DFT results

We ran B1WC on monoclinic YSc2In3Te6 (C2/m, #12) (remark: doubtful) and found that its computed smallest direct gap is 0.749 eV.
We ran SOGGA on CaGeC (P4/nmm) and found that its resistivity times mean free path, ρλ (along c) is 32.89 10⁻¹⁶ Ω m².
Experimentally, CuAlO2 (delafossite, 2H, P63/mmc) at ambient pressure has a = 2.863, c = 11.314 Å. Experimentally, CuAlO2 (rhombohedral, R-3m) at ambient pressure has a density of 5.104 g/cm³ (X-ray). We ran DFT-r2SCAN on 2H-CuAlO2 (P = 8 GPa) and found that its lattice constant a is 2.796 Å, its lattice constant c is 11.23 Å, its density is 5.350 g/cm³, its mean distance to the nearest neighbour is 1.855 Å, its shortest distance from Al to its first shell of neighbours is 1.879 Å and its longest distance from Al to its first shell of neighbours is 1.879 Å.
We ran GW (G0W0@PBEsol) on CsCl-type H4NF and found that its computed band gap is 9.96 eV.
We ran DFT (LDA) on rhombohedral ordered Cd0.75Zn0.25S0.25Te0.75 (R3m, #160) (remark: doubtful: the gap is so narrow that the bands may be inverted) and found that its mean electron effective mass is 0.05 electron masses.
When Cd2SSe (I41/amd) (+1.5% biaxial strain in the (001) plane, other dimensions held) is calculated with HISS, the computed band gap is 0.98 eV.
We ran MACE-MPA-0 (machine-learned potential) on CoCuNi2 (P2/m) and found that its formation energy is 0.05 eV per atom.
When rhombohedral YZnNS (R-3m, #166) is calculated with HSE06+D3(BJ), the formation energy is -1.08 eV per atom.